Simulation summary

tetragonal Sn2PbSi5 (P-42m, No. 111), -2.25% uniaxial strain along [001], other dimensions held by r²SCAN+SOC → E(ε) − E(0) 4.494 meV atom⁻¹, σ (uniaxial, tension positive) -2.500 GPa
trigonal RbLiCdO2 (P3m1, No. 156) by r2SCAN meta-GGA → volume 15.6 A^3/atom
orthorhombic PdP2O6 (Pmna, No. 53) by r²SCANh → calculated band gap 3.32 eV
MgCuZn (I4mm) by HISS (remark: doubtful: the k-mesh, or the interpolation on it, may be too coarse) → density of states within about 0.2 eV of the Fermi energy 0.206 states/eV per atom, mean magnitude of the group velocity on the Fermi surface 12.88 10⁵ m/s
monoclinic In3SiCN3 (Pm, No. 6) by DFT (PBEsol) (remark: doubtful) → static dielectric constant ε_0 13.0
trigonal Ta2CN (P3m1, No. 156) by HSE03 → calculated band gap 0.00 eV
Sc3NiGa2Al3 (P-62m) by SCAN → density of states within about 0.2 eV of the Fermi energy 0.284 states/eV per atom
rhombohedral MgGa2HfO6 (R3, No. 146) by WC → ΔH_f -2.60 eV/atom
trigonal LiSrCuCl6 (P312, No. 149) by DFT (PBEsol) → maximum zone-centre phonon frequency ω_max of the modelled cell 290.8 cm⁻¹, largest local spin magnetic moment μ_spin 0.737 Bohr magnetons
KAgO2 (Pmmm) by HSE06 hybrid DFT → calculated E_g (direct) 2.841 eV
LaGaCO (R-3m) by HSE06 hybrid DFT → ΔH_f -1.24 eV/atom
tetragonal La2IrAg (P4/mmm, No. 123) by DFT (PBEsol) → Debye temperature from elastic constants 178.1 K